DFT results

We ran rVV10 on a nanosheet of ordered WSe₀.₅Te₁.₅ [Cm] (2L) and found that its cleavage energy is 0.48 J/m². We ran PBEsol on Heusler HfPd₂Sn and found that its cell volume per atom is 17.3 A^3/atom.